La3N2 (10-1) [C2/m]; r2SCAN+rVV10; surface energy σ 0.78 J/m^2
SrSbF5 (100) [Pbcm]; r2SCAN+rVV10; surface energy σ 0.45 J/m^2
ordered NaI0.5Cl0.5 (10-14) [R-3m]; r2SCAN+rVV10; surface energy σ 0.20 J/m^2
La6CoPb2 (051) [Amm2]; r²SCAN; surface energy σ 0.80 J/m^2
silver dicyanamide (11-22) [P3121]; r2SCAN+rVV10; surface energy σ 0.28 J/m^2
beryllium (10-10) [P63/mmc]; r2SCAN+rVV10; surface energy σ 2.15 J/m^2; vs expt.: Be (hcp, P63/mmc): mean surface energy 1 J/m²
CaZr2Ir2 [I4/mmm], (103) surface; r²SCAN; surface energy σ 1.48 J/m^2
Hf3SnO8 (11-1) [P1]; r²SCAN; surface energy σ 1.38 J/m^2
Mg27Se26S (100) [Fm-3m]; r²SCAN; surface energy σ 0.39 J/m^2
Mn3Ru (100) [Cmcm]; r²SCAN; surface energy σ 2.05 J/m^2
YAlTeO6 (11-22) [P312]; r²SCAN; surface energy σ 1.49 J/m^2
LaMg4Cu2 (211) [P42/mnm]; r²SCAN; surface energy σ 0.93 J/m^2